Simulation summary

DFT-PBEsol run on Ba4BiP3O10 (P1) finished: enthalpy of formation = -2.36 eV atom⁻¹
DFT-PBEsol run on tetragonal tantalum arsenide (TaAs2) (P4/nmm, no. 129) finished: enthalpy of formation = -0.28 eV atom⁻¹
MS0 run on BeCd2Te3 (P3m1) finished: enthalpy of formation = -0.38 eV atom⁻¹
DFT (LDA) run on orthorhombic Rb2V2Br5Cl (Amm2, no. 38) (remark: not the ground state; doubtful: it includes the strain energy of another functional's geometry) finished: enthalpy of formation = -1.52 eV atom⁻¹
MACE-MPA-0 (machine-learned potential) run on tetragonal CrNi4 intermetallic (I4/m, no. 87) finished: enthalpy of formation = 0.00 eV atom⁻¹
DFT-PBEsol run on rhombohedral cesium potassium zinc antimonide (Cs2K2ZnSb2) (R-3m, no. 166) finished: enthalpy of formation = -0.41 eV atom⁻¹
PET-OMat-S (machine-learned potential) run on tetragonal CaLaCeZn intermetallic (I4/mmm, no. 139) finished: enthalpy of formation = -0.03 eV atom⁻¹
DFT (r2SCAN) run on monoclinic InGaAl2SbAs3 (Cm, no. 8) finished: enthalpy of formation = -0.12 eV atom⁻¹
hybrid DFT (HSE06) run on LaNiAl (P4/nmm) (remark: doubtful: it includes the strain energy of another functional's geometry) finished: enthalpy of formation = -0.48 eV atom⁻¹
hybrid DFT (HSE06) run on rhombohedral yttrium indium aluminum nitride (Y2In2AlN5) (R-3m, no. 166) finished: enthalpy of formation = -0.77 eV atom⁻¹
MACE-MPA-0 (machine-learned potential) run on orthorhombic YHfNO2 (I212121, no. 24) finished: enthalpy of formation = -2.92 eV atom⁻¹
PET-OMat-S+D3(BJ) (machine-learned potential) run on monoclinic Rb2SnGeSbBi (Cm, no. 8) finished: enthalpy of formation = -0.23 eV atom⁻¹
PET-OMat-S (machine-learned potential) run on MgGeAs2 (I-42d) finished: enthalpy of formation = -0.26 eV atom⁻¹
DFT (r2SCAN) run on cubic NiGaSn intermetallic (F-43m, no. 216) finished: enthalpy of formation = -0.24 eV atom⁻¹
PET-OMAD-S (machine-learned potential) run on trigonal beryllium cadmium telluride (Be5CdTe6) (P31m, no. 157) finished: enthalpy of formation = -0.33 eV atom⁻¹
DFT (LDA) run on monoclinic copper silver aluminum sulfide (Cu2AgAl3S6) (C2, no. 5) (remark: doubtful: it includes the strain energy of another functional's geometry) finished: enthalpy of formation = -0.87 eV atom⁻¹
DFT (r2SCAN) run on rhombohedral cesium rubidium zinc hydride (Cs2RbZn3H9) (R-3m, no. 166) finished: enthalpy of formation = -0.09 eV atom⁻¹
OFR2 run on hexagonal AgYAl intermetallic (P63/mmc, no. 194) finished: enthalpy of formation = -0.43 eV atom⁻¹
DFT-PBEsol run on trigonal calcium bismuth oxide (CaBi2O6) (P-31m, no. 162) finished: enthalpy of formation = -1.44 eV atom⁻¹
optB88-vdW run on rhombohedral RbClF6 (R-3m, no. 166) finished: enthalpy of formation = -1.45 eV atom⁻¹
DFT (LDA) run on SrGeF6 (Fm-3m) (remark: doubtful: it includes the strain energy of another functional's geometry) finished: enthalpy of formation = -3.29 eV atom⁻¹
DFT (LDA) run on tetragonal ZrTiPd2Cu2In2 (P-4m2, no. 115) (remark: doubtful: it includes the strain energy of another functional's geometry) finished: enthalpy of formation = -0.45 eV atom⁻¹
DFT (LDA) run on hexagonal magnesium zinc silicide (MgZnSi) (P-62m, no. 189) finished: enthalpy of formation = -0.02 eV atom⁻¹
HSE06+D3(BJ) run on trigonal HgB2C8As8 (P-3m1, no. 164) finished: enthalpy of formation = 1.50 eV atom⁻¹